Calculations on Ag3Au3Sb2 in R3m with PET-OMat-S (machine-learned potential) yield a volume of 20.1 Å³ per atom.

Calculations on TiPtS2Se2 in P-3m1 (+3% biaxial strain in the (0001) plane) with GFN1-xTB (tight binding) (remark: doubtful: it relaxed to a cell whose proportions differ from the given one's by over 8%) yield a volume of 18.4 Å³ per atom.